First-principles data

crystal  symmetry  system  functional  remark  result
InAlB2N4  P3m1  -  PBEsol  doubtful  m$_h$* (harmonic average over directions) 0.850 m₀
BaSrTi2O6  P4/mmm  -  AM05  doubtful  m$_h$* (harmonic average over directions) 1.170 m₀
AlGa$_3$In$_2$N$_6$  Cm, no. 8  +2.4% equibiaxial strain in (100), other strain components zero  PBE  -  m$_h$* (harmonic average over directions) 0.302 m₀; strain energy per atom 15.41 meV atom⁻¹; avg. in-plane stress (+ = tension) 7.731 GPa
GeSi$_2$O$_6$  C222, no. 21  -  GLLB-SC  doubtful  m$_h$* (harmonic average over directions) 4.166 m₀
MoWSe$_2$Te$_2$  P$\bar{6}$m2, no. 187  (0001)-plane biaxial strain: +1.5%  r2SCAN+D3(BJ)  doubtful: the gap is so narrow that the bands may be inverted  m$_h$* (harmonic average over directions) 0.584 m₀
Ga$_3$ScMg$_2$O$_8$  Cm, no. 8  -  r2SCAN  doubtful  m$_h$* (harmonic average over directions) 1.944 m₀
TlCsCl$_3$  Fm$\bar{3}$m, no. 225  -  r2SCAN  -  m$_h$* (harmonic average over directions) 0.613 m₀
Al$_4$Ga$_4$P$_7$As  P3m1, no. 156  [0001] axis strained by +1%, remaining dimensions unchanged  PBE+D3(BJ)  -  m$_h$* (harmonic average over directions) 0.285 m₀
AlInO$_3$  R$\bar{3}$c, no. 167  -  revPBE  -  m$_h$* (harmonic average over directions) 1.765 m₀
MoWTe$_4$  P$\bar{6}$m2, no. 187  -  LDA (VWN)  doubtful  m$_h$* (harmonic average over directions) 0.544 m₀
Sr2HfPbO6  Fm-3m  -  PBE  doubtful  m$_h$* (harmonic average over directions) 1.286 m₀
PbSiC$_2$  P3m1, no. 156  constrained to the SnSiC$_2$ lattice  r2SCAN  -  m$_h$* (harmonic average over directions) 0.424 m₀
Al$_4$GaAs$_4$P  R3m, no. 160  -  revPBE+D3(BJ)  -  m$_h$* (harmonic average over directions) 0.236 m₀
Mg$_5$S$_2$Se$_2$Te  R3m, no. 160  -  RPBE  -  m$_h$* (harmonic average over directions) 0.511 m₀
alpha-AlH$_3$  -  -2.4% equibiaxial strain in (0001), other strain components zero  PBE  doubtful  m$_h$* (harmonic average over directions) 1.514 m₀; strain energy per atom 1.745 meV atom⁻¹
ZnCd$_2$S$_2$Se  P3m1, no. 156  -  LDA  -  m$_h$* (harmonic average over directions) 0.238 m₀
In$_3$Sc$_2$YN$_6$  C2/m, no. 12  (010)-plane biaxial strain: +1.5%  revTPSS  -  m$_h$* (harmonic average over directions) 0.560 m₀
Ge$_2$N$_2$O  Cc, no. 9  -0.5% axial strain in the [010] direction  WC  -  m$_h$* (harmonic average over directions) 1.984 m₀
CuPt-ordered AlInP$_2$  -  -  r2SCAN  -  m$_h$* (harmonic average over directions) 0.286 m₀
CSi$_5$N$_8$  I$\bar{4}$, no. 82  -  PBE  doubtful  m$_h$* (harmonic average over directions) 1.436 m₀
Zn$_2$Mg$_3$O$_5$  C2/m, no. 12  -  GLLB-SC  doubtful  m$_h$* (harmonic average over directions) 1.103 m₀
TiSiC$_2$  P6$_3$mc, no. 186  (0001)-plane biaxial strain: +3%  mBJ  -  m$_h$* (harmonic average over directions) 0.699 m₀
TiHfO$_4$  Pmn2$_1$, no. 31  -  PBE  doubtful  m$_h$* (harmonic average over directions) 4.015 m₀
orthorhombic Ag$_2$SO$_4$  -  -  r2SCAN+D4  -  m$_h$* (harmonic average over directions) 1.307 m₀